Computed values

[GGA-PBEsol] LaYRu6Si4 [P6/mmm] (remark: doubtful: the cell and its end members may not have kept one structure): YRu3Si2–LaRu3Si2 mixing energy (P6/mmm endmembers as reference) = 6.504 meV atom⁻¹